DFT results

We ran r2SCAN+rVV10 on a free-standing (110) film of 2 cation layers cut from tetragonal (P42/nmc) HfO2 (indexed on a 3.6 × 3.6 × 5.2 Å cell, in-plane lattice relaxed, with areas as cut, bare, held to its symmetry) (remark: not checked against measurements; the film left that phase as it relaxed, and what it became depends on the search) and found that its lower principal in-plane strain from the bulk's lattice (positive if tensile) is -13.15 %, its higher principal in-plane strain from the bulk's lattice (positive if tensile) is -11.12 % and its energy gained by relaxing the in-plane lattice is 512.1 meV per cation.

We ran r2SCAN+rVV10 on a free-standing (211) film of 5 cation layers cut from antipolar orthorhombic (Pbca) ZrO2 (indexed on a 10.1 × 5.3 × 5.1 Å cell, in-plane lattice relaxed, with areas as cut, bare) (remark: not checked against measurements) and found that its lower principal in-plane strain from the bulk's lattice (positive if tensile) is -1.33 %, its higher principal in-plane strain from the bulk's lattice (positive if tensile) is -1.15 % and its energy gained by relaxing the in-plane lattice is 12.8 meV per cation.

We ran r2SCAN+rVV10 on a Pca2_1 Hf0.5Zr0.5O2 (111) slab in vacuum (5 cation layers) (polar axis c, Hf and Zr in alternate planes, in-plane lattice relaxed, with areas as cut, with 1 × (OH⁻ added on the positive face and H⁺ added on the negative face) per 45 Å² cell) (remark: not checked against measurements) and found that its lower principal in-plane strain from the bulk's lattice (positive if tensile) is -2.66 %, its higher principal in-plane strain from the bulk's lattice (positive if tensile) is -0.29 % and its energy gained by relaxing the in-plane lattice is 21.1 meV per cation.

When a freestanding (11-20)-oriented film of wurtzite AlN (P63mc, 10 cation layers thick) (bare slab, in-plane cell relaxed, areas from the unrelaxed cell) is calculated with r2SCAN+rVV10 (remark: not checked against measurements), the lower principal in-plane strain from the bulk's lattice (positive if tensile) is 0.28 %, the higher principal in-plane strain from the bulk's lattice (positive if tensile) is 0.28 % and the energy gained by relaxing the in-plane lattice is 0.4 meV per cation.